Task: estimate the rev-vdW-DF2 result for a 5-atom Ag cluster on graphene (lowest form found, unreacted with the surface) (remark: the same calculation in r2SCAN+rVV10 missed its lab check; the program warned about an electronic state).
Answer: island binding energy per atom with respect to well-separated adatoms (> 0 if bound) 1.23 eV, detachment energy of one atom to an isolated adatom 1.56 eV, ΔE per atom relative to bulk metal 1.35 eV, E_b = (E_slab + n E_atom − E_cluster/slab)/n 1.42 eV and fragmentation energy into adsorbed clusters of 3 and 2 atoms 1.58 eV

Task: estimate the one-shot HSE06 on r²SCAN+rVV10 orbitals and geometries result for a free-standing wurtzite (P6_3mc) GaN(0001) slab with 10 cation layers (OH⁻/H⁺ adsorbed on the positive/negative polar surface, 3 of each per 2×2 supercell of area 35 Å²) (remark: not checked against measurements; sensitive to the arrangement of H; the k-mesh can miss a band edge).
Answer: IP of the P+ surface 7.49 eV, ionization energy of the negative polar surface 4.41 eV, χ (P⁺ surface) 4.65 eV, EA (negative polar face) 1.57 eV and calculated band gap E_g (counting any surface states) 2.85 eV

Task: estimate the ωB97M-V//ωB97X-D3(BJ) result for the gas-phase dissociative ionization e⁻ + Se(NMe2) → Se + NMe2⁺ + 2 e⁻ (remark: not checked against measurements; a ground state's spin is unsure; the ion is taken intact, though it has a lower isomer).
Answer: thermochemical reaction threshold ΔE(0 K) 11.27 eV

Q: What does B3LYP-D4/C-PCM give for the second intermediate in the aqueous cleavage of the Si-N bond of Si(SiH3)(NH2)2-NHSiH3 (a cluster model of silicon-rich nitride) by water (helped by H3PO4) (3 further explicit waters, etchant at 1 mol/L, associative path; at this point: adduct)?
A: The Si–N distance to the leaving group is 1.728 angstrom, the d(Si–O) of the new bond is 1.658 angstrom and the angle between the newly formed bond and the leaving-group bond is 121 degrees.

Q: What does a mean-field microkinetic model on optB88-vdW//rev-vdW-DF2 (worse than guessing on published processes) give for AB-type thermal ALD of Ru on Ru(0001) (A = Ru(1,3-butadiene)(PhEt), B = N2O) (doses: 10 Pa for 2 s then 100 Pa for 10 s, with 5 s purges, PhEt: ethylbenzene) (remark: this model missed its lab check; the precursor already loosens a ligand as it lands; the model has no sink for the precursor's carbon, so any that stays limits growth; self-limited growth)?
A: The net areal density of Ru atoms added per cycle at 400 °C is 3.2 atoms/nm².

Task: estimate the ωB97X-D3(BJ) result for gaseous SiH2ClI⁺ (doublet, cation of: chloroiodosilane).
Answer: zero-point energy correction 0.530 eV, lowest normal-mode frequency (harmonic) 60 cm-1 and maximum harmonic vibrational wavenumber 2376 cm-1

Task: estimate the B2GP-PLYP-D3(BJ)//ωB97X-D3(BJ) result for the reaction TeF(g) + e⁻ → Te⁺(g) + F⁻(g) + e⁻ (remark: not checked against measurements).
Answer: thermochemical reaction threshold ΔE(0 K) 8.97 eV

Q: What does ωB97M-V//ωB97X-D3(BJ) give for the H⁻ + AsH2AsH dissociation channel of isolated As2H4⁻ (parent molecule: diarsane) (remark: not checked against measurements)?
A: The dissociation energy at 0 K is 2.32 eV.

Task: estimate the HSE06 ΔSCF on r²SCAN+rVV10 geometries result for a Cl atom (bonded to Si; one of 2 alike) of intact adsorbed SiCl2 on β-Si3N4(0001) with 6.0 NH2 and 6.0 NH per nm² (coverage 0.67 per nm²) (remark: not checked against measurements; at best metastable, as a reacted form is lower).
Answer: Cl 2p3/2 binding energy shift relative to Cl bonded to Si in gas-phase SiCl2 -3.49 eV

Task: estimate the r²SCAN result for the H_i–W_Hf center in m-HfO2 (lowest-energy configuration for each charge state) (remark: the supercell may bias an open shell's anisotropy; not checked against measurements).
Answer: lowest principal value of the elastic dipole tensor for q = +1, E_F = E_VBM (positive = expansive) -4.0 eV, middle principal elastic dipole moment at charge +1, Fermi level at VBM (sign convention: positive expands the crystal) -2.1 eV and largest elastic dipole eigenvalue at charge +1, Fermi energy at the valence-band maximum (positive if the lattice expands) 1.1 eV

Q: What does rev-vdW-DF2 give for CH2CCHC* → CH2CCC* + H* on Ni/Si-terminated NiSi(111) (remark: not checked against measurements)?
A: The reaction energy with each species adsorbed separately is -0.20 eV.

Q: What does rev-vdW-DF2 give for AlH2I_ads → AlH2_ads + I_ads on aluminum-terminated theta-phase CuAl2(001) (remark: this method puts whole depositions too far uphill)?
A: The reaction energy with each species adsorbed separately is -0.06 eV.

Q: What does LAK on r²SCAN geometries give for an H atom (neighbours In at 1.75 Å (which has 4 O); nearest O at 2.44 and 2.63 Å) at interstitial H (charge -1; as H on metal; nearest metals In at 1.8 Å, In at 2.5 Å, In at 2.9 Å, In at 3.2 Å and Zn at 3.3 Å) in amorphous In-Ga-Zn oxide (In:Ga:Zn = 2:1:3) (remark: such values missed their lab check, which had only other elements; a learned potential made the glass; usually not the lowest form at this charge)?
A: The electric quadrupole coupling constant C_Q of the ²H nucleus is 0.059 MHz and the asymmetry η_Q of the quadrupole coupling tensor is 0.04.

Q: What does GGA-PBEsol give for the band of the rock of CH3 bonded to C (the 2nd highest in wavenumber of 4 such; 4 modes per cell) at the reacting site after the step O-H* + Mo(NtBu)2(NMe2)2 → O-Mo(NtBu)2(NMe2)* + HNMe2 on low-cristobalite SiO2(101) (single-silanol coverage: 4.9 nm⁻²) (in-plane cell area of 1.6 nm²) (remark: not checked against measurements; the product may have lower forms)?
A: The surface-normal component of the infrared intensity per cell is 2.2 km/mol.

Q: What does HSE06 give for O-vacancy defect near the interface of an amorphous SiO2 film on amorphous InGaZnO4 (model #2) (2.3 Å from interface 1 on the amorphous InGaZnO4 side) (remark: one site in one model; shallow levels aren't counted; the defect moves or rebonds away from this site; a lower structure may be missing)?
A: The stable defect charge from VBM to CBM of amorphous InGaZnO4 is 2 e.

Q: What does transition-state theory with Eckart tunneling on PW6B95-D3(BJ)//ωB97X-D3(BJ) give for vapor-phase SiH2 insertion into a bond of ZrF4 producing Zr(SiH2F)F3 (remark: the same calculation in ωB97M-V missed its lab check on rates; in ωB97M-V at 300 °C it's limited by collisions, so only an upper bound; overstated, as the saddle lies below the reactants; may be far slower at low pressure)?
A: The common logarithm of the high-pressure limiting rate coefficient in cm³ molecule⁻¹ s⁻¹ at 100 °C is -9.4, the common logarithm of the high-pressure limiting rate coefficient in cm³ molecule⁻¹ s⁻¹ at 200 °C is -9.3, the common logarithm of the high-pressure limiting rate coefficient in cm³ molecule⁻¹ s⁻¹ at 300 °C is -9.3 and the common logarithm of the high-pressure limiting rate coefficient in cm³ molecule⁻¹ s⁻¹ at 400 °C is -9.2.

Task: estimate the scalar-relativistic MP2 result for an isolated system of one neutral iodine atom and one neutral gold atom (lowest state identified, atoms colliding head-on, vs. initial relative kinetic energy) (remark: not checked against measurements).
Answer: distance of closest approach r_0 at E = 1000 eV 0.776 angstrom and distance of closest approach r_0 at E = 3000 eV 0.570 angstrom

Q: What does optB88-vdW//rev-vdW-DF2 give for adsorbed Pt(CH2)(CH3) on Pt(111) (remark: the same calculation in rev-vdW-DF2 missed its lab check)?
A: The ΔE_f (vs. Pt(s), CH4(g), H2(g)) is 1.45 eV.

Task: estimate the optB88-vdW//rev-vdW-DF2 result for the reaction CH3CH2C(O)CHCHCHCH* → CH3CH2C(O)CHCHCCH* + H* on Mo(110) (remark: not checked against measurements).
Answer: reaction energy with each species adsorbed separately -0.62 eV

Q: What does GGA-PBEsol give for a 5-atom molybdenum nucleus on clean θ-TaN(0001) (Ta-terminated) (lowest-energy non-flat-lying structure)?
A: The minimum Mo-Mo interatomic distance in the cluster is 2.28 angstrom, the d_min(Ta_surf) is 2.54 angstrom, the Σq_Bader over the cluster atoms is -0.87 e, the net spin magnetization of the cluster by Hirshfeld partitioning is 0.0 μB and the energy to detach the cluster from the support with its shape held frozen (positive if bound) is 16.79 eV.

Task: estimate the optB88-vdW//rev-vdW-DF2 result for the MoO(OH)Cl2* + H* -> MoOCl2* + H2O* step on the Si-terminated tetragonal MoSi2(112) slab (remark: this method puts whole depositions too far uphill).
Answer: reaction energy with each species adsorbed separately 0.95 eV

Task: estimate the a mean-field microkinetic model on optB88-vdW//rev-vdW-DF2 (worse than guessing on published processes) result for thermal ALD of rhodium on Rh(111) with RhH(PF3)4 as the precursor, followed by NH3 and then H2 (doses: 10 Pa for 2 s then 100 Pa for 10 s then 100 Pa for 10 s, with 5 s purges) (remark: this model missed its lab check; unlimited, CVD-like growth from an endless supply of gas, with solid Rh2P favoured; the precursor alone deposits more if its residues can form a compound).
Answer: net areal density of Rh atoms added per cycle at 300 °C 0.25 atoms/nm² and net areal density of Rh atoms added per cycle at 400 °C 0.24 atoms/nm²

Task: estimate the r²SCAN-D4//PBE0-D3(BJ) result for the gas-phase reaction W(CO)5(py) → W(CO)5 + pyridine (py: pyridine) (remark: this method missed its lab check).
Answer: ΔH_diss(298 K) of the bond 159.7 kJ/mol

Q: What does ωB97M-V//ωB97X-D3(BJ) give for the gas-phase reaction between SiHF3 and atomic H yielding SiF3 and H2 by abstraction (remark: this method missed its lab check on activation energies)?
A: The enthalpic barrier at 298 K from infinitely separated reactants along the doublet reaction path is 29.1 kJ/mol.